First-principles data

Calculations on Er on Mg's site in MgZn7Se8 (space group F-43m) (an ordered alloy) with DD-RSH-CAM yield a distance from the Er atom to its nearest neighbour, Se (charge +1) of 2.66 Å and a displacement of the Er atom from the lattice site (charge +1) of 0.03 Å.